A fluorine-on-oxygen substitution (F_O) in cuprite copper(I) oxide was studied in DFT-HSE06, where its dNN(F–Cu) at q = +1 equals 1.95 Å, its displacement of F from the lattice site in charge state +1 equals 0.04 Å, its dNN(F–Cu) at q = 0 equals 2.07 Å, its displacement of F from the lattice site in charge state 0 equals 1.54 Å, its dNN(F–Cu) at q = -1 equals 2.17 Å and its displacement of F from the lattice site in charge state -1 equals 1.71 Å.